First-principles data

Formula	Symmetry	Case	Theory	Remark	Result
Y₄BS₃	Cmmm	-	r2SCAN+SOC	-	calculated band gap 0.0 eV
ZnAgCr₄Te₂Se₆	R3m	-	PET-OMat-S (machine-learned potential)	-	shear modulus (Hill average) 22.05 GPa; Young's modulus (Hill average) 59.13 GPa; highest zone-centre vibration of the computed cell 266.1 cm⁻¹; energy of mixing from Cr4AgZnTe8 and Cr4AgZnSe8 in the F-43m structure 14.24 meV/atom; Poisson's ratio (Hill average) 0.341; longitudinal speed of sound in a polycrystal 3.978 km/s
trinickel carbide (11-20)	P6₃22	d_slab = 9.0 Å	hybrid DFT (HSE06)	-	density of states within about 0.2 eV of the Fermi level 0.388 states/eV per atom
Sr2GeS4	P21/m	Lu substituting for Sr (site 2 of 2), 1 in 8	DFT (PBEsol)	-	lattice constant a 6.620 Å; lattice constant b 6.537 Å; lattice constant c 8.099 Å; mean distance from the doped site to its 6 nearest neighbours 2.843 Å; change in volume per atom -2.526 %
Pb3SeTe2	P4/nmm	-	DFT (r2SCAN)	-	volume 33 Å³/atom
intermetallic Au₃Ag₂ (110)	P4/m	d_slab = 18.0 Å	BEEF-vdW	-	density of states within about 0.2 eV of the Fermi level 0.258 states/eV per atom
trimanganese silicide (100)	Pmmn	d_slab = 4.1 Å	DFT (PBEsol)	doubtful	density of states within about 0.2 eV of the Fermi level 0.945 states/eV per atom; spin polarisation near the Fermi level -23.39 %; largest spin moment on one atom 2.368 μB
intermetallic MgSc₃Fe₈	R3m	-	DFT (PBEsol)	-	lattice constant a 4.817 Å; lattice constant c 23.61 Å
AgZn₂GaO₄ (silver zinc gallium oxide)	I-42m	(100) surface, d_slab = 4.8 Å	HISS	-	ionization potential 8.0 eV
CdSnAt4	P21/m	-	DFT-LDA	-	hole mass (harmonic mean over directions) 0.596 m_e; highest zone-centre vibration of the computed cell 142.6 cm⁻¹; energy of mixing from CdAt2 and SnAt2 in the R-3m structure 7.570 meV/atom
SrCa2Au3	P4/mmm	(101) surface, 3.4 Å film	r2SCAN+SOC	-	density of states within about 0.2 eV of the Fermi level 0.720 states/eV per atom
chalcopyrite magnesium germanium diphosphide	-	Sn replacing P, 1/16 substitution	DFT (PBEsol)	-	calculated gap between filled and empty levels 0.136 eV
Pd₂B (palladium boride)	Pnnm	(010) surface, d_slab = 12.7 Å	HSEsol	-	calculated band gap 0.0 eV
intermetallic Y₅Ga₂Sn	Fmmm	neutral Sn-on-Ga antisite, supercell of 32 atoms	DFT (r2SCAN)	-	density of states within about 0.4 eV of the Fermi level 0.892 states/eV per atom
ordered YIr₂Ge₁.₅Si₀.₅	P-4m2	neutral Si vacancy, 40-site supercell, all Δμ = 0 relative to the elemental phases	hybrid DFT (HSE06)	doubtful: it includes the strain energy of another functional's geometry	formation energy 2.4 eV
ZrNbRuC (zirconium niobium ruthenium carbide)	P-6m2	-	DFT (PBEsol)	without LO-TO splitting	highest zone-center phonon 597 cm-1
Y₇RuO₁₂ (yttrium ruthenium oxide)	P1	intermediate defect pair	hybrid DFT (HSE06)	-	calculated widest gap near the Fermi level 2.379 eV; calculated gap between filled and empty levels 2.379 eV; net spin moment of the cell 2 μB; largest spin moment on one atom 0.766 μB
Ca2InBiN	P4/mmm	neutral N vacancy, 30-atom cell	hybrid DFT (HSE06)	-	density of states within about 0.4 eV of the Fermi level 0.142 states/eV per atom
tetragonal cesium strontium chloride	-	-	mBEEF	-	formation energy -2.6 eV/atom
Cd2ZnS2Te	Imm2	(010) surface, 6.3 Å film	DFT (r2SCAN)	-	calculated smallest direct gap 1.372 eV
intermetallic In₃Sn (100)	I4/mmm	d_slab = 4.7 Å	DFT (PBEsol)	-	surface energy 0.5 J/m2
Sr5As3H	P63/mcm	S substituting for As, 1 in 12	DFT (r2SCAN)	-	lattice constant a 8.957 Å; lattice constant c 7.078 Å; mean distance from the doped site to its 7 nearest neighbours 3.214 Å; change in volume per atom -0.861 %
Ni₆Zn₂C (nickel zinc carbide)	Fm-3m	Al replacing Zn, 1/8 substitution	DFT-LDA	-	density of states within about 0.4 eV of the Fermi level 0.379 states/eV per atom
Nb₂AgF₁₂ (niobium silver fluoride)	P-1	freestanding sheet, 1 monolayer	r2SCAN+D3(BJ)	-	cleavage energy 0.2 J/m2
Hf₄Zr₂TiN₇ (hafnium zirconium titanium nitride)	R3m	O replacing N (site 4 of 7), 14.3% O doping	hybrid DFT (HSE06)	-	density of states within about 0.4 eV of the Fermi level 0.292 states/eV per atom
RuTl₂Cl₂Br₄ (110)	C2/m	d_slab = 5.7 Å	hybrid DFT (HSE06)	-	magnetic moment 0.2 μB/atom
ZrWO₄ (zirconium tungsten oxide)	I4₁/amd	neutral native Zr interstitial, supercell of 24 atoms	DFT (r2SCAN)	-	largest shift of a host atom 2.401 Å
intermetallic ScZrZn₂	-	thin film exposing the (010) face, around 14 Å thick, {110} surface in the parent cubic setting, substitutional Y on the outermost Sc sites	DFT (r2SCAN)	-	density of states within about 0.2 eV of the Fermi level 0.754 states/eV per atom
zinc-blende ZnO	-	Ni replacing Zn, 1/27 substitution	PBEsol+U	-	net spin moment of the cell 2.074 μB; largest spin moment on one atom 1.734 μB
ScRh₂NiB (scandium rhodium nickel boride)	P4/mmm	Mn replacing Rh, 1/12 substitution	DFT (r2SCAN)	-	lattice constant a 4.094 Å; lattice constant c 3.865 Å; mean distance from the doped site to its 2 nearest neighbours 1.972 Å; change in volume per atom -0.054 %
tritin tetraoxide (100)	Pbam	d_slab = 14.6 Å	DFT (r2SCAN)	doubtful: it includes the strain energy of another functional's geometry	surface energy 0.3 J/m2
PbAl2ZrO6	P-3m1	(10-10) surface, 9.0 Å film	r2SCAN+rVV10	-	surface energy 0.4 J/m2